When H3PO4-mediated Al–Sb bond scission in the AlSb model cluster Al(OH)2(H2O)-SbH2 in water (3 additional explicit waters, etchant concentration 1 mol/L, via initial coordination of the entering group to the metal) is calculated with ωB97M-V/SMD//B3LYP-D4 (remark: this method missed its lab check; includes the metal's uptake of water; the metal may hold too few waters), the G_rel(TS2) at 25 °C (Al–Sb bond rupture, isolated reactants = 0) is -17.9 kJ/mol, the Gibbs energy of the second intermediate relative to the separated reactants (with the bond broken and a new group other than water on the metal, 25 °C) is -51.8 kJ/mol and the Gibbs free energy change at 25 °C from the isolated reactants to the third transition state (transfer of hydrogen) is -46.3 kJ/mol.

We ran DFT (r2SCAN) on an H atom (neighbours In at 1.84 Å (which has 5 O), Zn at 2.12 Å (4 O), In at 2.30 Å (4 O); nearest O at 2.45 and 2.53 Å) at an O vacancy with one H 2.1 Å away (charge -1; as H on metal; the missing O was bonded to 3 In and 1 Zn; the metals nearest to the vacant site are Zn at 1.7 Å, In at 1.7 Å, In at 2.1 Å, In at 2.6 Å and Zn at 3.6 Å) in a-InGaZnO (In:Ga:Zn = 2:1:2) (remark: such values missed their lab check, which had only other elements; a learned potential made the glass; it may ionize in a larger cell; metals trap two of the electrons, and in HSE06 such forms are almost never as stable as charge +1) and found that its ²H NMR quadrupolar coupling parameter C_Q is 0.039 MHz and its quadrupolar asymmetry parameter ηQ is 0.56.

When a free-standing (101) film of 6 cation layers cut from tetragonal (P42/nmc) HfO2 (indexed on a 3.6 × 3.6 × 5.2 Å cell, with 2 H2O taken up on each face, doped with 2 Al for Hf and 1 O vacancy per 45 Å² cell, dopants in the middle layers) is calculated with r²SCAN on r²SCAN+rVV10 geometries (remark: not checked against measurements; sensitive to the arrangement of H; its sign can depend on which middle layer the dopants took), the change in vacuum level difference upon doping (initially higher-E_vac face minus initially lower-E_vac face) is -0.97 eV.

When Sn_Cd in CdTe (cadmium telluride) (μi = μi(pure element) for every species) is calculated with r²SCAN+rVV10 with HSE06 band edges (remark: not checked against measurements), the formation energy (EF = Eg/2) is 1.38 eV and the lowest-formation-energy charge state at midgap is 1 e.